* N atom adsorbed on the amorphous SiO₂ surface at 4.1 OH/nm², surface concentration 0.69E14 cm-2: r2SCAN+rVV10 (remark: this method missed its lab check; one small patch, and a learned potential made the glass; the surface is metastable, as it has a lower form; a bond of the surface opens) adsorption energy (negative if bound) -1.12 eV, adsorption energy with respect to 1/2 N₂(g) 3.67 eV
* atomic F adsorbed on Ru(0001) precovered with 9.8 NH per nm², 1.02 nm² cell: RPBE//rev-vdW-DF2 (remark: the same calculation in rev-vdW-DF2 missed its lab check on clean surfaces; the layer rearranges into a higher form than its reference, and a lower one may exist) adsorption energy E_ads (negative = bound) -3.64 eV, adsorption energy relative to that on the clean surface (positive = destabilized) 0.09 eV
* butanal adsorbed on bare Cu2O(111), molecular adsorption, coverage 0.81 nm⁻²: rev-vdW-DF2//r2SCAN+rVV10 adsorption energy (negative if bound) -1.13 eV
* SiH3N(CH3)2 adsorbed on Co/Si-terminated CoSi(100) precovered with 1.3 iPr-amd per nm², 1.56 nm² cell, iPr-amd: N,N'-diisopropylacetamidinate: rev-vdW-DF2 (remark: this method missed its lab check on clean surfaces; it may split as it lands) adsorption energy E_ads (negative = bound) -1.21 eV
* CH₂CCHCCH* on Al-terminated θ-CuAl₂(001): optB88-vdW//rev-vdW-DF2 (remark: the same calculation in rev-vdW-DF2 missed its lab check) adsorption energy E_ads (negative = bound) -3.50 eV, formation energy ΔEf with respect to gaseous CH₄ and H₂ 5.73 eV
* EtCpH adsorbed on Ni/Si-terminated NiSi(111), EtCpH: 1-ethylcyclopentadiene: RPBE//rev-vdW-DF2 (remark: the same calculation in rev-vdW-DF2 missed its lab check) adsorption energy E_ads (negative = bound) -0.58 eV, formation energy ΔEf with respect to gaseous CH₄ and H₂ 7.37 eV
* CH₄ adsorption on Ge(100)-2×1 with a single H on each atom of every dimer, molecular adsorption, coverage 0.78 nm⁻²: HSE06-D3//r2SCAN+rVV10 (remark: not checked against measurements) adsorption energy (negative if bound) -0.18 eV
* SiH2Br2 adsorbed on Si-terminated NbSi2(10-12): r2SCAN+rVV10//rev-vdW-DF2 (remark: the same calculation in rev-vdW-DF2 missed its lab check; some starts fell apart, so it may be short-lived) adsorption energy E_ads (negative = bound) -1.04 eV, E_form (ref. HBr(g), SiH₄(g), H₂(g)) -2.63 eV